| formula | system | method | remark | result |
|---|---|---|---|---|
| corundum (Al2O3) | carbon on the oxygen site next to a hydrogen interstitial (C_{O}–H_{i}), μ_tot(q = +3) = 0 μB, μ_tot(q = +2) = 1 μB, q = +2 in a metastable atomic configuration | HSE06 | it has rearranged away from the named sites; one charge is never the lowest (negative U); one vibration describes it poorly; such values missed their lab check | Huang–Rhys factor S for relaxation in charge state +3 from the geometry of charge state +2 33; effective phonon energy ħΩ in charge state +3, along the +3/+2 configuration coordinate 89 meV; Huang–Rhys factor S for relaxation in charge state +2 from the geometry of charge state +3 67; effective phonon energy ħΩ in charge state +2, along the +3/+2 configuration coordinate 58 meV |
| alpha-quartz SiO2 | zirconium on the silicon site next to an oxygen vacancy defect (Zr_{Si}–Vac_{O}), μ_tot(q = +2) = 0 μB, μ_tot(q = +1) = 1 μB, q = +2 in a metastable atomic configuration | r²SCAN | one charge is never the lowest (negative U); one vibration describes it poorly; such values missed their lab check | Huang–Rhys factor S for relaxation in charge state +2 from the geometry of charge state +1 58; effective phonon energy ħΩ in charge state +2, along the +2/+1 configuration coordinate 55 meV; Huang–Rhys factor S for relaxation in charge state +1 from the geometry of charge state +2 40; effective phonon energy ħΩ in charge state +1, along the +2/+1 configuration coordinate 33 meV; full width at half maximum of the emission band at 0 K for electron capture at charge +2 0.49 eV |
| zinc blende GaAs | arsenic vacancy defect next to a hydrogen interstitial (Vac_{As}–H_{i}), total magnetization (μB): 1 for q = +1, 0 for q = 0 | r²SCAN | one charge is never the lowest (negative U); one vibration describes it poorly; from an extrapolated curve; such values missed their lab check | Huang–Rhys factor S for relaxation in charge state +1 from the geometry of charge state 0 64 |